According to harmonic transition-state theory on optB88-vdW//rev-vdW-DF2, the reaction Mo((CH3)3CN)2Cl2* + AlH3* → Mo((CH3)3CN)2Cl* + AlH3Cl* on Mo(110) (remark: the same calculation in rev-vdW-DF2 missed its lab check on barriers; a lower path, on which other bonds change too, may exist; the barrier may be far too high, as the path may not begin at the reactant's lowest pose) has a log10 of the forward rate constant in s⁻¹ at 200 °C, per site at unit coverages of 3.5, a log10 of the forward rate constant in s⁻¹ at 300 °C, per site at unit coverages of 4.9 and a log10 of the forward rate constant in s⁻¹ at 400 °C, per site at unit coverages of 5.9.

At the harmonic transition-state theory on rev-vdW-DF2 level, the reaction Ru(Me-amd)2* + H* → Ru(Me-amd)* + HMe-amd* on Ru(0001) (HMe-amd: N,N'-dimethylacetamidine, Me-amd: N,N'-dimethylacetamidinate) (remark: this method missed its lab check on barriers; the path may rise further; a much lower path may exist; only an estimate, as no saddle converged) shows a log10 of the forward rate constant in s⁻¹ at 200 °C, per site at unit coverages of -1.4, a log10 of the forward rate constant in s⁻¹ at 300 °C, per site at unit coverages of 1.4, a log10 of the forward rate constant in s⁻¹ at 400 °C, per site at unit coverages of 3.4 and a base-10 logarithm of the per-site reverse rate constant in s⁻¹ at 300 °C and unit coverages of 5.9.

At the harmonic transition-state theory on RPBE//rev-vdW-DF2 level, BH₃* + F* → BH₂* + HF* on Ir(111) shows a log10 of the forward rate constant in s⁻¹ at 200 °C, per site at unit coverages of 8.1, a log10 of the forward rate constant in s⁻¹ at 300 °C, per site at unit coverages of 9.0, a log10 of the forward rate constant in s⁻¹ at 400 °C, per site at unit coverages of 9.6 and a base-10 logarithm of the per-site reverse rate constant in s⁻¹ at 300 °C and unit coverages of 6.1.

At the harmonic transition-state theory on RPBE//rev-vdW-DF2 level, the reaction SiCl3N(CH3)2* → SiCl2N(CH3)2* + Cl* on Si-terminated NiSi2(111) (remark: the reactant is unbound in this method, so this means little) shows a log10 of the forward rate constant in s⁻¹ at 200 °C of -2.3, a log10 of the forward rate constant in s⁻¹ at 300 °C of 0.1 and a log10 of the forward rate constant in s⁻¹ at 400 °C of 1.8.